Simulation summary

crystal; symmetry; case; functional; result
NbTaN2; P4/mmm, No. 123; -; PET-MAD-S 1.6 (machine-learned potential); "elastic stiffness c44 24.15 GPa; VRH Poisson's ratio 0.373"
Bi4AsO4Br; C2/m, No. 12; -3% biaxial strain in the (001) plane; DFT-PBE; "strain energy per atom 14.94 meV per atom; avg. in-plane stress (+ = tension) -3.950 GPa"